Relaxed structures from a DFT study of O3 adsorbed on Rh(211) precovered with 1.7 (Cp) per nm²

They can include metastable forms and reference structures, such as a clean host or a free molecule. Learned potentials proposed many of the starting structures, and made any amorphous part.

A slab (C15H15O3Rh120), relaxed in rev-vdW-DF2 with the first 60 atoms held:
153
Lattice="13.4753 0 0 -2.6951 13.2031 0 0 0 25" pbc="T T F"
Rh 6.738 0 6
Rh -0.27 1.32 6
Rh 6.199 2.641 6
Rh -0.808 3.961 6
Rh 5.66 5.281 6
Rh -1.347 6.601 6
Rh 5.121 7.922 6
Rh -1.887 9.242 6
Rh 4.582 10.562 6
Rh -2.426 11.883 6
Rh 2.156 0.44 6.778
Rh 8.624 1.76 6.778
Rh 1.617 3.081 6.778
Rh 8.085 4.401 6.778
Rh 1.078 5.721 6.778
Rh 7.546 7.042 6.778
Rh 0.539 8.362 6.778
Rh 7.007 9.682 6.778
Rh 0 11.002 6.778
Rh 6.468 12.323 6.778
Rh 11.05 0.88 7.556
Rh 4.043 2.2 7.556
Rh 10.511 3.521 7.556
Rh 3.504 4.841 7.556
Rh 9.972 6.161 7.556
Rh 2.965 7.482 7.556
Rh 9.433 8.802 7.556
Rh 2.426 10.122 7.556
Rh 8.894 11.443 7.556
Rh 1.887 12.763 7.556
Rh 0 0 8.334
Rh 6.468 1.32 8.334
Rh -0.539 2.641 8.334
Rh 5.929 3.961 8.334
Rh -1.078 5.281 8.334
Rh 5.39 6.601 8.334
Rh -1.617 7.922 8.334
Rh 4.851 9.242 8.334
Rh -2.156 10.562 8.334
Rh 4.312 11.883 8.334
Rh 8.894 0.44 9.112
Rh 1.887 1.76 9.112
Rh 8.355 3.081 9.112
Rh 1.347 4.401 9.112
Rh 7.816 5.721 9.112
Rh 0.808 7.042 9.112
Rh 7.277 8.362 9.112
Rh 0.27 9.682 9.112
Rh 6.738 11.002 9.112
Rh -0.269 12.323 9.112
Rh 4.312 0.88 9.89
Rh 10.78 2.2 9.89
Rh 3.773 3.521 9.89
Rh 10.241 4.841 9.89
Rh 3.234 6.161 9.89
Rh 9.702 7.482 9.89
Rh 2.695 8.802 9.89
Rh 9.163 10.122 9.89
Rh 2.156 11.443 9.89
Rh 8.624 12.763 9.89
Rh 6.182 2.634 10.648
Rh 5.653 5.286 10.645
Rh 13.187 1.336 10.674
Rh 12.637 3.96 10.697
Rh 12.105 6.599 10.665
Rh 5.116 7.922 10.653
Rh 11.578 9.241 10.655
Rh 4.571 10.556 10.662
Rh 11.034 11.877 10.657
Rh 4.028 13.197 10.655
Rh 2.127 0.429 11.395
Rh 8.606 1.731 11.427
Rh 1.583 3.093 11.423
Rh 8.057 4.39 11.4
Rh 1.055 5.729 11.371
Rh 7.52 7.052 11.415
Rh 0.519 8.368 11.417
Rh 6.999 9.679 11.419
Rh -0.014 10.987 11.41
Rh 6.451 12.322 11.423
Rh 11.038 0.86 12.189
Rh 4.04 2.189 12.17
Rh 10.496 3.515 12.2
Rh 3.482 4.843 12.174
Rh 9.969 6.172 12.196
Rh 2.939 7.498 12.2
Rh 9.433 8.806 12.188
Rh 2.425 10.119 12.192
Rh 8.899 11.433 12.218
Rh 1.888 12.739 12.191
Rh 6.451 1.316 13.003
Rh 5.901 3.972 13.007
Rh 5.379 6.608 13.024
Rh 11.844 7.958 12.998
Rh 4.849 9.237 13.024
Rh -2.155 10.567 13.034
Rh 4.292 11.866 13.008
Rh 10.775 13.187 13.011
Rh -0.509 2.632 13.064
Rh -1.075 5.29 13.106
Rh 1.917 1.739 13.703
Rh 8.308 3.084 13.672
Rh 7.772 5.682 13.667
Rh 0.807 7.019 13.701
Rh 6.702 10.997 13.665
Rh -0.295 12.344 13.681
Rh 1.403 4.383 13.762
Rh 7.209 8.332 13.822
Rh 0.219 9.676 13.825
Rh 8.809 0.437 13.87
Rh 4.278 0.883 14.409
Rh 3.785 3.492 14.419
Rh 10.119 4.835 14.413
Rh 3.264 6.139 14.415
Rh 9.635 7.443 14.452
Rh 2.648 8.777 14.475
Rh 9.085 10.091 14.476
Rh 2.087 11.453 14.476
Rh 8.577 12.752 14.469
Rh 10.666 2.216 14.633
O 12.535 2.499 14.914
O -0.37 5.901 15.052
O 0.537 4.893 15.481
C 8.309 0.993 15.929
H 7.238 1.191 15.998
C 7.37 8.272 15.984
C 0.367 9.666 15.992
C 6.209 12.894 15.974
H 5.635 11.97 16.069
C 9.337 1.973 16.335
C 8.464 7.313 16.263
H 6.338 8.035 16.264
C 1.455 8.703 16.28
H -0.669 9.433 16.261
C 7.94 9.605 16.265
C 0.938 11.002 16.273
C 7.632 13.023 16.353
H 8.274 6.277 16.548
C 10.552 1.253 16.599
H 1.26 7.668 16.568
C 9.662 8.043 16.565
C 2.653 9.432 16.582
C 9.337 9.469 16.571
H 7.312 10.439 16.568
C 2.333 10.86 16.58
H 0.321 11.856 16.555
H 9.081 2.945 16.759
H 10.556 7.626 17.031
H 8.118 12.283 16.997
H 3.538 9.019 17.067
H 9.957 10.221 17.062
H 2.95 11.612 17.073
H 11.396 1.635 17.172

A slab (C15H15O3Rh120), relaxed in rev-vdW-DF2 with the first 60 atoms held:
153
Lattice="13.4753 0 0 -2.6951 13.2031 0 0 0 25" pbc="T T F"
Rh 6.738 0 6
Rh -0.27 1.32 6
Rh 6.199 2.641 6
Rh -0.808 3.961 6
Rh 5.66 5.281 6
Rh -1.347 6.601 6
Rh 5.121 7.922 6
Rh -1.887 9.242 6
Rh 4.582 10.562 6
Rh -2.426 11.883 6
Rh 2.156 0.44 6.778
Rh 8.624 1.76 6.778
Rh 1.617 3.081 6.778
Rh 8.085 4.401 6.778
Rh 1.078 5.721 6.778
Rh 7.546 7.042 6.778
Rh 0.539 8.362 6.778
Rh 7.007 9.682 6.778
Rh 0 11.002 6.778
Rh 6.468 12.323 6.778
Rh 11.05 0.88 7.556
Rh 4.043 2.2 7.556
Rh 10.511 3.521 7.556
Rh 3.504 4.841 7.556
Rh 9.972 6.161 7.556
Rh 2.965 7.482 7.556
Rh 9.433 8.802 7.556
Rh 2.426 10.122 7.556
Rh 8.894 11.443 7.556
Rh 1.887 12.763 7.556
Rh 0 0 8.334
Rh 6.468 1.32 8.334
Rh -0.539 2.641 8.334
Rh 5.929 3.961 8.334
Rh -1.078 5.281 8.334
Rh 5.39 6.601 8.334
Rh -1.617 7.922 8.334
Rh 4.851 9.242 8.334
Rh -2.156 10.562 8.334
Rh 4.312 11.883 8.334
Rh 8.894 0.44 9.112
Rh 1.887 1.76 9.112
Rh 8.355 3.081 9.112
Rh 1.347 4.401 9.112
Rh 7.816 5.721 9.112
Rh 0.808 7.042 9.112
Rh 7.277 8.362 9.112
Rh 0.27 9.682 9.112
Rh 6.738 11.002 9.112
Rh -0.269 12.323 9.112
Rh 4.312 0.88 9.89
Rh 10.78 2.2 9.89
Rh 3.773 3.521 9.89
Rh 10.241 4.841 9.89
Rh 3.234 6.161 9.89
Rh 9.702 7.482 9.89
Rh 2.695 8.802 9.89
Rh 9.163 10.122 9.89
Rh 2.156 11.443 9.89
Rh 8.624 12.763 9.89
Rh 5.638 5.276 10.646
Rh 13.192 1.312 10.661
Rh 6.176 2.629 10.655
Rh 12.648 3.958 10.666
Rh 12.109 6.601 10.691
Rh 5.106 7.925 10.655
Rh 11.57 9.24 10.68
Rh 4.561 10.564 10.652
Rh 11.041 11.877 10.659
Rh 4.028 13.196 10.658
Rh 2.146 0.42 11.409
Rh 8.607 1.746 11.39
Rh 1.594 3.071 11.401
Rh 8.056 4.391 11.397
Rh 1.045 5.712 11.403
Rh 7.511 7.047 11.407
Rh 0.507 8.357 11.404
Rh 6.979 9.688 11.423
Rh -0.012 11.002 11.411
Rh 6.46 12.303 11.411
Rh 11.062 0.862 12.195
Rh 4.04 2.183 12.205
Rh 10.525 3.516 12.178
Rh 3.497 4.857 12.188
Rh 9.972 6.167 12.169
Rh 2.952 7.463 12.217
Rh 9.445 8.818 12.207
Rh 2.433 10.124 12.197
Rh 8.897 11.441 12.188
Rh 1.888 12.758 12.186
Rh 6.461 1.31 13.018
Rh -0.537 2.629 13.029
Rh 5.905 3.945 13.005
Rh 5.361 6.591 13.01
Rh 4.836 9.262 12.997
Rh -2.156 10.58 13.023
Rh 4.323 11.892 13.025
Rh -2.689 13.195 13.037
Rh 12.401 5.244 13.247
Rh 11.841 7.952 13.247
Rh 8.859 0.465 13.675
Rh 1.871 1.76 13.674
Rh 8.303 3.064 13.694
Rh 1.379 4.386 13.69
Rh 7.741 5.693 13.689
Rh 0.781 7.022 13.7
Rh 7.226 8.332 13.685
Rh 0.307 9.677 13.67
Rh 6.677 10.991 13.83
Rh -0.331 12.312 13.839
Rh 4.26 0.857 14.449
Rh 10.703 2.198 14.403
Rh 3.757 3.503 14.45
Rh 10.095 4.816 14.421
Rh 9.559 7.403 14.419
Rh 2.679 8.859 14.483
Rh 9.091 10.098 14.463
Rh 2.114 11.425 14.467
Rh 8.548 12.769 14.469
Rh 3.306 6.113 14.655
C -0.882 5.485 15.479
C -0.245 6.827 15.483
C -1.372 7.797 15.476
H -0.309 4.617 15.824
O 3.295 7.726 15.78
H -1.205 8.825 15.818
C 11.206 5.641 15.973
C 10.898 7.092 15.974
C 6.824 11.014 15.994
C -0.153 12.359 16.004
H 0.593 7.002 16.182
C 3.136 0.486 16.27
O 3.848 3.939 16.316
C 7.896 10.032 16.271
H 5.787 10.795 16.272
C 0.927 11.385 16.288
H -1.188 12.145 16.296
C 7.421 12.339 16.276
O 3.663 5.281 16.444
H 2.543 1.359 16.546
H 9.516 -0.001 16.569
C 4.53 0.326 16.567
H 7.68 9.004 16.565
H 0.732 10.356 16.595
C 9.111 10.738 16.566
C 2.136 12.1 16.58
C 8.815 12.171 16.57
H 10.857 5.01 16.806
H 10.329 7.523 16.813
H 5.169 1.084 17.021
H 9.989 10.311 17.052
H 3.02 11.674 17.054
H 9.453 12.912 17.053

A slab (C15H15O3Rh120), relaxed in rev-vdW-DF2 with the first 60 atoms held:
153
Lattice="13.4753 0 0 -2.6951 13.2031 0 0 0 25" pbc="T T F"
Rh 6.738 0 6
Rh -0.27 1.32 6
Rh 6.199 2.641 6
Rh -0.808 3.961 6
Rh 5.66 5.281 6
Rh -1.347 6.601 6
Rh 5.121 7.922 6
Rh -1.887 9.242 6
Rh 4.582 10.562 6
Rh -2.426 11.883 6
Rh 2.156 0.44 6.778
Rh 8.624 1.76 6.778
Rh 1.617 3.081 6.778
Rh 8.085 4.401 6.778
Rh 1.078 5.721 6.778
Rh 7.546 7.042 6.778
Rh 0.539 8.362 6.778
Rh 7.007 9.682 6.778
Rh 0 11.002 6.778
Rh 6.468 12.323 6.778
Rh 11.05 0.88 7.556
Rh 4.043 2.2 7.556
Rh 10.511 3.521 7.556
Rh 3.504 4.841 7.556
Rh 9.972 6.161 7.556
Rh 2.965 7.482 7.556
Rh 9.433 8.802 7.556
Rh 2.426 10.122 7.556
Rh 8.894 11.443 7.556
Rh 1.887 12.763 7.556
Rh 0 0 8.334
Rh 6.468 1.32 8.334
Rh -0.539 2.641 8.334
Rh 5.929 3.961 8.334
Rh -1.078 5.281 8.334
Rh 5.39 6.601 8.334
Rh -1.617 7.922 8.334
Rh 4.851 9.242 8.334
Rh -2.156 10.562 8.334
Rh 4.312 11.883 8.334
Rh 8.894 0.44 9.112
Rh 1.887 1.76 9.112
Rh 8.355 3.081 9.112
Rh 1.347 4.401 9.112
Rh 7.816 5.721 9.112
Rh 0.808 7.042 9.112
Rh 7.277 8.362 9.112
Rh 0.27 9.682 9.112
Rh 6.738 11.002 9.112
Rh -0.269 12.323 9.112
Rh 4.312 0.88 9.89
Rh 10.78 2.2 9.89
Rh 3.773 3.521 9.89
Rh 10.241 4.841 9.89
Rh 3.234 6.161 9.89
Rh 9.702 7.482 9.89
Rh 2.695 8.802 9.89
Rh 9.163 10.122 9.89
Rh 2.156 11.443 9.89
Rh 8.624 12.763 9.89
Rh 13.185 1.312 10.659
Rh 6.178 2.636 10.657
Rh 12.642 3.963 10.657
Rh 5.641 5.282 10.664
Rh 12.112 6.603 10.66
Rh 5.11 7.922 10.665
Rh 11.578 9.239 10.668
Rh 4.567 10.556 10.669
Rh 11.035 11.873 10.655
Rh 4.029 13.201 10.655
Rh 2.136 0.41 11.428
Rh 8.605 1.752 11.393
Rh 1.584 3.073 11.402
Rh 8.059 4.402 11.399
Rh 1.051 5.731 11.414
Rh 7.532 7.051 11.413
Rh 0.529 8.359 11.419
Rh 6.998 9.671 11.418
Rh -0.013 11.006 11.426
Rh 6.45 12.311 11.401
Rh 11.045 0.865 12.209
Rh 4.044 2.184 12.191
Rh 10.504 3.506 12.203
Rh 3.503 4.852 12.192
Rh 9.971 6.176 12.199
Rh 2.967 7.486 12.191
Rh 9.436 8.806 12.194
Rh 2.436 10.123 12.221
Rh 8.899 11.434 12.213
Rh 1.888 12.76 12.183
Rh 6.47 1.317 13.039
Rh 12.904 2.639 13.019
Rh 5.926 3.954 13.031
Rh 12.385 5.285 13.035
Rh 5.393 6.609 13.034
Rh -1.617 7.924 13.031
Rh 4.857 9.248 13.039
Rh -2.155 10.565 13.024
Rh 4.315 11.893 13.029
Rh 10.776 13.196 13.001
Rh 8.868 0.453 13.698
Rh 1.846 1.784 13.669
Rh 8.344 3.069 13.693
Rh 1.319 4.371 13.672
Rh 7.793 5.691 13.676
Rh 0.248 9.681 13.667
Rh 6.724 11.041 13.684
Rh 0.749 7.009 13.819
Rh 7.218 8.344 13.828
Rh -0.331 12.325 13.898
Rh 3.714 3.512 14.394
Rh 10.183 4.827 14.408
Rh 2.148 11.46 14.445
Rh 4.253 0.914 14.471
Rh 10.753 2.235 14.497
Rh 3.175 6.119 14.464
Rh 9.639 7.444 14.477
Rh 2.621 8.773 14.476
Rh 9.099 10.108 14.457
Rh 8.597 12.743 14.466
C 0.886 6.953 15.978
C 7.36 8.386 15.993
C -0.164 11.681 16.029
C -0.668 13.021 15.985
H 0.976 0.088 16.108
H -0.792 10.801 16.179
C 3.143 0.73 16.31
C 1.985 6.004 16.268
H -0.146 6.707 16.253
C 8.437 7.412 16.284
H 6.322 8.168 16.268
C 1.442 8.292 16.254
C 7.947 9.717 16.263
C 1.279 11.723 16.347
O 10.754 2.063 16.408
O 8.941 13.061 16.367
H 0.803 9.126 16.54
H 7.351 10.589 16.535
C 1.626 13.135 16.514
H 1.801 4.969 16.561
H 8.233 6.384 16.586
C 3.174 6.747 16.575
C 9.644 8.13 16.58
C 2.837 8.171 16.573
C 9.34 9.561 16.57
H 2.978 1.715 16.748
H 5.223 0.268 17.024
H 9.961 10.32 17.047
H 1.751 10.959 16.973
O 10.858 0.775 17.074
H 4.065 6.343 17.057
H 10.524 7.708 17.066
H 3.444 8.928 17.072

A slab (C15H15O3Rh120), relaxed in rev-vdW-DF2 with the first 60 atoms held:
153
Lattice="13.4753 0 0 -2.6951 13.2031 0 0 0 25" pbc="T T F"
Rh 6.738 0 6
Rh -0.27 1.32 6
Rh 6.199 2.641 6
Rh -0.808 3.961 6
Rh 5.66 5.281 6
Rh -1.347 6.601 6
Rh 5.121 7.922 6
Rh -1.887 9.242 6
Rh 4.582 10.562 6
Rh -2.426 11.883 6
Rh 2.156 0.44 6.778
Rh 8.624 1.76 6.778
Rh 1.617 3.081 6.778
Rh 8.085 4.401 6.778
Rh 1.078 5.721 6.778
Rh 7.546 7.042 6.778
Rh 0.539 8.362 6.778
Rh 7.007 9.682 6.778
Rh 0 11.002 6.778
Rh 6.468 12.323 6.778
Rh 11.05 0.88 7.556
Rh 4.043 2.2 7.556
Rh 10.511 3.521 7.556
Rh 3.504 4.841 7.556
Rh 9.972 6.161 7.556
Rh 2.965 7.482 7.556
Rh 9.433 8.802 7.556
Rh 2.426 10.122 7.556
Rh 8.894 11.443 7.556
Rh 1.887 12.763 7.556
Rh 0 0 8.334
Rh 6.468 1.32 8.334
Rh -0.539 2.641 8.334
Rh 5.929 3.961 8.334
Rh -1.078 5.281 8.334
Rh 5.39 6.601 8.334
Rh -1.617 7.922 8.334
Rh 4.851 9.242 8.334
Rh -2.156 10.562 8.334
Rh 4.312 11.883 8.334
Rh 8.894 0.44 9.112
Rh 1.887 1.76 9.112
Rh 8.355 3.081 9.112
Rh 1.347 4.401 9.112
Rh 7.816 5.721 9.112
Rh 0.808 7.042 9.112
Rh 7.277 8.362 9.112
Rh 0.27 9.682 9.112
Rh 6.738 11.002 9.112
Rh -0.269 12.323 9.112
Rh 4.312 0.88 9.89
Rh 10.78 2.2 9.89
Rh 3.773 3.521 9.89
Rh 10.241 4.841 9.89
Rh 3.234 6.161 9.89
Rh 9.702 7.482 9.89
Rh 2.695 8.802 9.89
Rh 9.163 10.122 9.89
Rh 2.156 11.443 9.89
Rh 8.624 12.763 9.89
Rh 13.191 1.318 10.634
Rh 11.577 9.238 10.646
Rh 6.176 2.639 10.692
Rh 12.658 3.951 10.68
Rh 5.645 5.282 10.665
Rh 12.108 6.596 10.665
Rh 5.104 7.922 10.661
Rh 4.567 10.559 10.661
Rh 11.04 11.871 10.653
Rh 4.024 13.198 10.678
Rh 2.152 0.429 11.387
Rh 8.581 1.747 11.402
Rh 1.572 3.093 11.444
Rh 8.041 4.393 11.4
Rh 1.055 5.727 11.392
Rh 7.51 7.043 11.399
Rh 0.512 8.367 11.408
Rh 6.988 9.695 11.414
Rh -0.005 10.986 11.408
Rh 6.454 12.308 11.407
Rh 11.035 0.845 12.155
Rh 4.047 2.199 12.168
Rh 10.471 3.508 12.159
Rh 3.479 4.843 12.194
Rh 9.957 6.17 12.17
Rh 2.967 7.501 12.189
Rh 9.43 8.82 12.189
Rh 2.431 10.123 12.186
Rh 8.895 11.435 12.185
Rh 1.915 12.746 12.207
Rh -1.069 5.285 13.027
Rh 5.377 6.619 13.026
Rh -1.619 7.938 13.015
Rh 4.862 9.25 13.037
Rh -2.152 10.545 13.017
Rh 4.341 11.871 13.035
Rh -2.666 13.147 12.953
Rh 12.915 2.538 13.08
Rh 6.456 1.304 13.242
Rh 5.878 4.003 13.239
Rh 8.87 0.44 13.664
Rh 1.851 1.715 13.695
Rh 8.327 3.094 13.716
Rh 7.843 5.739 13.695
Rh 0.816 7.046 13.665
Rh 7.264 8.341 13.682
Rh -0.302 12.313 13.68
Rh 1.244 4.381 13.827
Rh 0.215 9.67 13.825
Rh 6.732 11.024 13.833
Rh 4.171 0.881 14.424
Rh 10.686 2.233 14.414
Rh 3.611 3.473 14.437
Rh 10.223 4.833 14.437
Rh 3.177 6.138 14.402
Rh 9.666 7.465 14.402
Rh 2.646 8.774 14.465
Rh 9.123 10.09 14.469
Rh 2.099 11.428 14.467
Rh 8.651 12.81 14.496
O 12.417 1.447 14.835
O -1.056 5.284 15.059
O 0.065 4.473 15.429
C 6.636 1.546 15.475
C 7.271 2.891 15.48
C 6.143 3.859 15.475
H 7.211 0.675 15.812
H 6.316 4.886 15.815
C 5.256 1.701 15.99
C 4.947 3.152 15.985
C 0.364 9.683 15.988
C 6.85 11.029 15.993
H 8.083 3.071 16.21
C 1.427 8.691 16.266
H -0.675 9.475 16.267
C 7.892 10.012 16.265
H 5.806 10.841 16.268
C 0.972 11.004 16.273
C 7.488 12.329 16.291
H 1.207 7.66 16.548
H 7.65 8.982 16.532
H 9.615 0.008 16.591
C 2.646 9.386 16.571
C 9.124 10.677 16.582
C 2.364 10.822 16.571
H 0.377 11.869 16.568
C 8.873 12.114 16.59
H 4.918 1.077 16.831
H 4.371 3.591 16.814
H 3.519 8.947 17.055
H 9.986 10.216 17.064
H 3.008 11.554 17.06
H 9.539 12.845 17.05

A slab (C15H15O3Rh120), relaxed in rev-vdW-DF2 with the first 60 atoms held:
153
Lattice="13.4753 0 0 -2.6951 13.2031 0 0 0 27.5" pbc="T T F"
Rh 6.738 0 6
Rh -0.27 1.32 6
Rh 6.199 2.641 6
Rh -0.808 3.961 6
Rh 5.66 5.281 6
Rh -1.347 6.601 6
Rh 5.121 7.922 6
Rh -1.887 9.242 6
Rh 4.582 10.562 6
Rh -2.426 11.883 6
Rh 2.156 0.44 6.778
Rh 8.624 1.76 6.778
Rh 1.617 3.081 6.778
Rh 8.085 4.401 6.778
Rh 1.078 5.721 6.778
Rh 7.546 7.042 6.778
Rh 0.539 8.362 6.778
Rh 7.007 9.682 6.778
Rh 0 11.002 6.778
Rh 6.468 12.323 6.778
Rh 11.05 0.88 7.556
Rh 4.043 2.2 7.556
Rh 10.511 3.521 7.556
Rh 3.504 4.841 7.556
Rh 9.972 6.161 7.556
Rh 2.965 7.482 7.556
Rh 9.433 8.802 7.556
Rh 2.426 10.122 7.556
Rh 8.894 11.443 7.556
Rh 1.887 12.763 7.556
Rh 0 0 8.334
Rh 6.468 1.32 8.334
Rh -0.539 2.641 8.334
Rh 5.929 3.961 8.334
Rh -1.078 5.281 8.334
Rh 5.39 6.601 8.334
Rh -1.617 7.922 8.334
Rh 4.851 9.242 8.334
Rh -2.156 10.562 8.334
Rh 4.312 11.883 8.334
Rh 8.894 0.44 9.112
Rh 1.887 1.76 9.112
Rh 8.355 3.081 9.112
Rh 1.347 4.401 9.112
Rh 7.816 5.721 9.112
Rh 0.808 7.042 9.112
Rh 7.277 8.362 9.112
Rh 0.27 9.682 9.112
Rh 6.738 11.002 9.112
Rh -0.269 12.323 9.112
Rh 4.312 0.88 9.89
Rh 10.78 2.2 9.89
Rh 3.773 3.521 9.89
Rh 10.241 4.841 9.89
Rh 3.234 6.161 9.89
Rh 9.702 7.482 9.89
Rh 2.695 8.802 9.89
Rh 9.163 10.122 9.89
Rh 2.156 11.443 9.89
Rh 8.624 12.763 9.89
Rh 13.191 1.318 10.655
Rh 6.182 2.633 10.656
Rh 12.644 3.956 10.658
Rh 5.641 5.282 10.654
Rh 12.107 6.603 10.664
Rh 5.107 7.923 10.662
Rh 11.576 9.241 10.664
Rh 4.571 10.561 10.67
Rh 11.033 11.874 10.669
Rh 4.028 13.197 10.66
Rh 2.132 0.422 11.398
Rh 8.603 1.73 11.427
Rh 1.592 3.075 11.388
Rh 8.055 4.394 11.4
Rh 1.044 5.726 11.397
Rh 7.519 7.052 11.413
Rh 0.522 8.372 11.414
Rh 6.999 9.679 11.419
Rh -0.012 10.987 11.413
Rh 6.453 12.326 11.426
Rh 11.049 0.877 12.184
Rh 4.039 2.186 12.181
Rh 10.508 3.504 12.191
Rh 3.495 4.847 12.175
Rh 9.972 6.172 12.193
Rh 2.963 7.503 12.198
Rh 9.436 8.806 12.192
Rh 2.43 10.124 12.195
Rh 8.899 11.441 12.22
Rh 1.892 12.746 12.203
Rh -0.003 0.009 13.029
Rh 6.456 1.316 13.024
Rh -0.538 2.634 13.038
Rh 5.907 3.961 13.025
Rh 12.391 5.275 13.034
Rh 5.377 6.606 13.037
Rh -1.611 7.93 13.033
Rh 4.853 9.246 13.034
Rh -2.152 10.565 13.039
Rh 4.309 11.885 13.029
Rh 1.866 1.768 13.693
Rh 8.311 3.101 13.669
Rh 1.329 4.386 13.691
Rh 7.787 5.691 13.671
Rh 0.794 7.005 13.68
Rh 6.715 11.003 13.67
Rh -0.293 12.352 13.684
Rh 7.218 8.332 13.819
Rh 0.22 9.674 13.826
Rh 8.831 0.441 13.9
Rh 4.255 0.903 14.427
Rh 3.715 3.512 14.411
Rh 10.182 4.831 14.396
Rh 3.181 6.115 14.41
Rh 8.617 12.779 14.445
Rh 10.72 2.233 14.471
Rh 9.644 7.439 14.464
Rh 2.636 8.764 14.476
Rh 9.09 10.093 14.477
Rh 2.091 11.449 14.474
C 8.506 1.126 15.995
C 7.354 8.277 15.979
C 0.346 9.703 15.99
C 6.322 12.994 16.04
H 7.455 1.381 16.142
H 5.695 12.116 16.204
C 9.617 2.046 16.313
C 8.448 7.321 16.267
H 6.321 8.038 16.254
C 1.41 8.713 16.274
H -0.696 9.494 16.26
C 7.918 9.613 16.259
C 0.95 11.023 16.278
C 7.764 13.044 16.352
C 10.8 1.256 16.513
H 8.259 6.288 16.558
H 1.191 7.685 16.563
C 9.641 8.056 16.576
C 2.625 9.413 16.582
C 9.312 9.482 16.576
H 7.285 10.448 16.552
C 2.34 10.847 16.584
H 0.362 11.893 16.574
H 9.446 3.028 16.756
H 11.702 1.596 17.021
H 8.243 12.285 16.978
H 10.528 7.646 17.06
H 3.495 8.977 17.072
H 9.925 10.235 17.075
H 2.965 11.597 17.073
O 5.565 0.592 17.807
O 5.415 0.949 19.07
O 6.281 0.485 19.912

A slab (C15H15O3Rh120), relaxed in rev-vdW-DF2 with the first 60 atoms held:
153
Lattice="13.4753 0 0 -2.6951 13.2031 0 0 0 27.5" pbc="T T F"
Rh 6.738 0 6
Rh -0.27 1.32 6
Rh 6.199 2.641 6
Rh -0.808 3.961 6
Rh 5.66 5.281 6
Rh -1.347 6.601 6
Rh 5.121 7.922 6
Rh -1.887 9.242 6
Rh 4.582 10.562 6
Rh -2.426 11.883 6
Rh 2.156 0.44 6.778
Rh 8.624 1.76 6.778
Rh 1.617 3.081 6.778
Rh 8.085 4.401 6.778
Rh 1.078 5.721 6.778
Rh 7.546 7.042 6.778
Rh 0.539 8.362 6.778
Rh 7.007 9.682 6.778
Rh 0 11.002 6.778
Rh 6.468 12.323 6.778
Rh 11.05 0.88 7.556
Rh 4.043 2.2 7.556
Rh 10.511 3.521 7.556
Rh 3.504 4.841 7.556
Rh 9.972 6.161 7.556
Rh 2.965 7.482 7.556
Rh 9.433 8.802 7.556
Rh 2.426 10.122 7.556
Rh 8.894 11.443 7.556
Rh 1.887 12.763 7.556
Rh 0 0 8.334
Rh 6.468 1.32 8.334
Rh -0.539 2.641 8.334
Rh 5.929 3.961 8.334
Rh -1.078 5.281 8.334
Rh 5.39 6.601 8.334
Rh -1.617 7.922 8.334
Rh 4.851 9.242 8.334
Rh -2.156 10.562 8.334
Rh 4.312 11.883 8.334
Rh 8.894 0.44 9.112
Rh 1.887 1.76 9.112
Rh 8.355 3.081 9.112
Rh 1.347 4.401 9.112
Rh 7.816 5.721 9.112
Rh 0.808 7.042 9.112
Rh 7.277 8.362 9.112
Rh 0.27 9.682 9.112
Rh 6.738 11.002 9.112
Rh -0.269 12.323 9.112
Rh 4.312 0.88 9.89
Rh 10.78 2.2 9.89
Rh 3.773 3.521 9.89
Rh 10.241 4.841 9.89
Rh 3.234 6.161 9.89
Rh 9.702 7.482 9.89
Rh 2.695 8.802 9.89
Rh 9.163 10.122 9.89
Rh 2.156 11.443 9.89
Rh 8.624 12.763 9.89
Rh 11.044 11.883 10.638
Rh 13.188 1.322 10.653
Rh 6.178 2.642 10.662
Rh 12.654 3.96 10.661
Rh 5.647 5.279 10.66
Rh 12.114 6.596 10.664
Rh 5.101 7.915 10.679
Rh 11.57 9.237 10.655
Rh 4.563 10.557 10.689
Rh 4.02 13.197 10.668
Rh 2.124 0.443 11.397
Rh 8.589 1.761 11.392
Rh 1.589 3.09 11.418
Rh 8.065 4.41 11.41
Rh 1.068 5.708 11.414
Rh 7.53 7.028 11.407
Rh 0.527 8.344 11.394
Rh 6.968 9.664 11.404
Rh -0.027 10.997 11.395
Rh 6.428 12.313 11.398
Rh 11.041 0.886 12.167
Rh 4.039 2.219 12.195
Rh 10.506 3.542 12.192
Rh 3.506 4.841 12.192
Rh 9.969 6.157 12.189
Rh 2.984 7.465 12.209
Rh 9.434 8.784 12.19
Rh 2.431 10.116 12.172
Rh 8.879 11.431 12.163
Rh 1.893 12.771 12.182
Rh 6.457 1.33 13.029
Rh 12.931 2.648 13.037
Rh 5.933 3.968 13.041
Rh 12.391 5.279 13.028
Rh 5.403 6.589 13.028
Rh 11.85 7.915 13.024
Rh 11.299 10.566 13.022
Rh 10.757 13.201 13.014
Rh 4.84 9.217 13.238
Rh 4.292 11.909 13.25
Rh 8.902 0.466 13.686
Rh 1.858 1.723 13.675
Rh 8.342 3.056 13.681
Rh 0.754 7.046 13.684
Rh 7.29 8.365 13.676
Rh 0.189 9.678 13.688
Rh 6.725 11.009 13.723
Rh -0.326 12.317 13.693
Rh 1.286 4.388 13.827
Rh 7.765 5.707 13.84
Rh 4.234 0.849 14.405
Rh 10.747 2.168 14.407
Rh 2.533 8.81 14.421
Rh 9.137 10.15 14.404
Rh 2.008 11.402 14.43
Rh 8.601 12.763 14.404
Rh 3.703 3.482 14.469
Rh 10.184 4.805 14.474
Rh 3.16 6.147 14.469
Rh 9.651 7.484 14.469
C 5.019 9.436 15.472
C 5.666 10.775 15.484
C 4.546 11.753 15.487
H 5.576 8.561 15.822
H 4.726 12.777 15.831
C 1.427 4.408 15.992
C 7.908 5.753 16.005
C 3.641 9.602 15.985
C 3.342 11.054 15.991
H 6.477 10.936 16.219
C 2.498 3.426 16.277
H 0.389 4.192 16.267
C 8.972 4.763 16.283
H 6.87 5.555 16.298
C 2.025 5.732 16.277
C 8.516 7.073 16.284
H 2.285 2.398 16.57
H 8.754 3.736 16.578
C 3.71 4.134 16.577
C 10.191 5.459 16.576
C 3.417 5.567 16.581
H 1.422 6.593 16.569
C 9.909 6.894 16.573
H 7.921 7.929 16.607
H 3.308 8.969 16.822
H 2.777 11.487 16.83
H 10.556 7.632 17.049
H 4.587 3.706 17.063
H 11.068 5.026 17.059
H 4.049 6.298 17.091
O 5.726 7.752 18.262
O 5.379 7.75 19.536
O 4.328 7.056 19.844
